tetragonal Ga3PAs2 in I-4m2 by DFT-LDA => calculated band gap 0.85 eV